We ran HSE06 on a Zr atom occupying a B lattice site in c-BP and found that its Zr–P nearest-neighbour bond length for charge +1 is 2.30 Å, its off-center displacement of Zr (charge state +1) is 0.90 Å, its Zr–P nearest-neighbour bond length for charge 0 is 2.34 Å and its off-center displacement of Zr (charge state 0) is 0.87 Å. When a random atom in amorphous In-Ga-Zn oxide (In:Ga:Zn = 3:1:1) (defect-free) is calculated with r2SCAN ΔSCF (remark: not checked against measurements; a learned potential made the glass), the site-averaged O 1s CLS (32 sites, site BE minus mean O BE in the defect-free film) is 0.01 eV, the XPS binding-energy shift of O 1s from the oxygen average in the defect-free film (lowest value among 32 sites) is -0.74 eV, the maximum ΔE_B(O 1s) over 32 sites, referenced to the mean for O in the defect-free film is 0.94 eV, the 1σ spread of the O 1s core-level binding-energy shift over 32 sites is 0.40 eV, the mean O 1s binding-energy shift of the 8 sites coordinated by 2 In and 1 Ga, referenced to the mean for O in the defect-free film is -0.04 eV and the O 1s ⟨ΔE_b⟩ over the 3 sites with bonds to 2 In, 1 Ga and 1 Zn (zero at the mean O binding energy of the film without defects) is 0.28 eV. We ran RPBE//rev-vdW-DF2 on the dissociation of adsorbed HCOOH into adsorbed HCOO and H on CO-precovered Ru(0001) (9.8 CO per nm²) (simulation cell of 1.02 nm² in the surface plane) (remark: not checked against measurements) and found that its reaction energy relative to isolated adsorbed species, without coadsorbate interactions is 0.02 eV. We ran a collision-limit estimate on ωB97M(2)//PBE0-D3(BJ) on the gas-phase reaction [GaI3]2 → 2 GaI3 (remark: not checked against measurements) and found that its log10(k∞,max/s⁻¹) at 200 °C is 10.6 and its log10(k∞,max/s⁻¹) at 300 °C is 12.1. When the gas-phase reaction Al(C₂H₅)₃ + CH₃OH → Al(C₂H₅)₂(CH₃O) + C₂H₆ is calculated with ωB97M-V//ωB97X-D3(BJ) (remark: this method missed its lab check on activation energies), the activation enthalpy ΔH‡ at 298 K for the singlet pathway from isolated reactants is -24.0 kJ mol⁻¹. We ran PBEsol on r2SCAN geometries on the model's only Si atom bonded to three Mo and two O in the amorphous SiO2 in a stack of amorphous SiO2 between Mo(110) electrodes with 1.8 more O per nm² (remark: atoms' shifts narrowly missed their lab check; one small model of the interface; the stack has a lower, rebuilt form; the shift's zero is unsure by a few tenths of an eV; the frozen core made Si's shifts 12% too large in test molecules) and found that its initial-state Si 2p binding-energy shift (relative to the mean line 3 to 5.5 Å from the metal in the amorphous SiO2) is -0.50 eV. We ran HSE06 on r2SCAN geometries on an O atom (bonded to 1 In, 1 Ga and 1 Zn; 2.62 Å from the defect) at an O vacancy holding two H (charge 0; as two H on metals; the missing O was bonded to 2 In, 1 Ga and 1 Zn; nearest metals Ga at 1.7 Å, Zn at 2.1 Å, In at 2.5 Å, In at 2.8 Å and Ga at 2.9 Å) in amorphous InGaZnO₄ with a low mass density of 5.53 g cm⁻³ (remark: such values missed their lab check; a learned potential made the glass) and found that its ¹⁷O QCC (C_Q) is 5.03 MHz. We ran PBE0-D3(BJ)//ωB97X-D3(BJ) on gaseous ZnEt(NMe2) (name: (dimethylamido)(ethyl)zinc) (remark: not checked against measurements; a structure keeps a stray imaginary mode) and found that its adiabatic IP is 7.13 eV. We ran RPBE on Ag2 cluster on Ti(0001) (minimum-energy configuration found, non-reacted with the surface) (remark: the same calculation in r2SCAN+rVV10 missed its lab check; the slab's magnetism may be an artefact) and found that its binding energy per atom relative to isolated adatoms (positive = bound) is 0.05 eV, its detachment energy of one atom to an isolated adatom is 0.10 eV, its formation energy per atom relative to the bulk metal is -0.44 eV and its E_bind per atom, free-atom reference (positive = stable) is 2.46 eV. When Si–C bond cleavage in the SiC or SiCO cluster model Si(CH₂SiH₃)₂(OH)-CH₂SiH₃ by HF in aqueous solution (extra explicit H2O: 3, etchant: 1 mol/L, mechanism: dissociative) is calculated with ωB97M-V/SMD//B3LYP-D4 (remark: this method missed its lab check; no saddle was found, so a constrained structure stands in for it), the relative Gibbs energy of transition state 3 (Si-F formation and 3 H transfers, separated reactants = 0, 25 °C) is 126.3 kJ mol⁻¹. We ran B2GP-PLYP-D3(BJ)//ωB97X-D3(BJ) on the gas-phase dissociative electron attachment e⁻ + VO(OMe) → V(OMe) + O⁻ (remark: not checked against measurements) and found that its thermochemical threshold at 0 K is 5.32 eV. When gaseous Fe(PF3)⁺ (cation of: (trifluorophosphine)iron) is calculated with ωB97M-V//ωB97X-D3(BJ), the lowest-energy spin multiplicity is 4.